{"compound": "alpha-quartz silica", "system": "Al-C pair (AlSi–CSi), overall spin moment 1 μB when the defect charge is 0, 0 μB when it is -1", "method": "DD-r2SCAN", "remark": "other motions may carry the capture; the carrier changes its orbital on the way; one vibration describes it poorly; such barriers missed their lab check, and real ones can be far lower", "Marcus barrier height for electron trapping at the defect with charge 0 [eV]": 1.81}
{"compound": "fluorinated monoclinic ZrO2(-111), with 18.0 F per nm²", "system": "reaction Zr* + 4 F* + 4 CH3SH(g) → Zr vacancy + Zr(SCH3)4(g) + 4 HF(g) at a top Zr atom (originally bonded to 6 F; already out on the surface, 6.4 Å from its lattice site), in a rebuilt form of the surface, 1.33 nm² cell", "method": "HSE06-D3(BJ)//r2SCAN+rVV10", "remark": "r2SCAN+rVV10 missed its lab check on which materials etch; the surface has many rebuilt forms, and lower ones may exist; the surface is metastable, as it has a lower form", "overall reaction energy, normalised to the number of atoms removed [eV]": 5.69}
{"compound": "fluorinated (-111) surface of monoclinic HfO2 with 18.3 F atoms per nm²", "system": "intact adsorbed SiH3(NiPr2), surface coverage 0.76 nm⁻²", "method": "r2SCAN on r2SCAN+rVV10 geometries", "remark": "the surface is metastable, as it has a lower form; a bond of the surface opens", "vacuum-level shift upon adsorption (vs. the adsorbate-free surface) [eV]": -0.73}
{"compound": "alpha-alumina", "system": "C-Hf pair (CO–HfAl), charge 0, spin 1/2, about C1 symmetry, nucleus: Al with 5 O at 1.83 to 2.09 Å and 1 C at 1.94 Å, 1.94 Å from the atom with the most spin", "method": "DD-PBE0 on HSE06 geometries", "e²qQ/h of ²⁷Al [MHz]": -12.4, "spin density integrated over the atom's Voronoi cell [electrons]": 0.010}
{"compound": "COH(ads) → CO(ads) + H(ads) on Ti5Si3(0001) with mixed Si/Ti termination", "method": "harmonic transition-state theory on optB88-vdW//rev-vdW-DF2", "remark": "the same calculation in rev-vdW-DF2 missed its lab check on barriers; the program warned about an electronic state", "log10 of the forward rate constant in s⁻¹ at 200 °C": 11.4, "log10 of the forward rate constant in s⁻¹ at 300 °C": 11.7, "log10 of the forward rate constant in s⁻¹ at 400 °C": 12.0, "log10(k_rev/s⁻¹) at 300 °C, per site at unit coverages": -7.0}
{"compound": "Al3 Ru2", "space_group": "I4/mmm, no. 139", "system": "freestanding (110) thin film (t = 0.22 nm), 1 monolayer, 300 K, transport along [1-10]", "method": "RPBE on rescaled r2SCAN geometries", "remark": "not checked against measurements", "width-normalized ballistic conductance at ΔEF = -0.2 eV [G₀/nm]": 3.49, "width-normalized ballistic conductance at ΔEF = -0.1 eV [G₀/nm]": 3.77, "width-normalized ballistic conductance at ΔEF = +0.1 eV [G₀/nm]": 3.83, "width-normalized ballistic conductance at ΔEF = +0.2 eV [G₀/nm]": 3.62}
{"compound": "ordered Mg0.75Cd0.25Te", "space_group": "P-43m, no. 215", "system": "Si substitutional on Mg (SiMg), ordered alloy", "method": "HSE06", "remark": "a further charge may be stable", "highest stable defect charge state [e]": 2, "lowest value of q among the stable charge states [e]": 0.00}
{"compound": "reaction CH* → C* + H* on Si-terminated tetragonal WSi2(112) precovered with 12.1 O per nm²", "system": "supercell area of 1.24 nm²", "method": "RPBE//rev-vdW-DF2", "remark": "not checked against measurements; the surface itself rearranges; the layer rearranges into a higher form than its reference, and a lower one may exist; may include a further rebuilding of the surface", "ΔE_rxn (species adsorbed separately) [eV]": 0.64}